Calculated properties

Mg6HgMnO8 [P4/mmm, tetragonal], temperature: 300, grain: 20, mass of: Hg, mass: 65.4 by Boltzmann equation in r2SCAN+U, with Hg's mass set to 65.4 => mean phonon Γ/ω at 300 K (r2SCAN+U BTE, atomic mass of one species altered) 5.04 %, 4ph share of the total scattering rate of heat-carrying phonons at 300 K (r2SCAN+U phonon BTE, mass substitution on one element) 12.9 %, phonon mean free path at 50% cumulative lattice thermal conductivity at 300 K (BTE, r2SCAN+U, one element's mass changed) 10.3 nm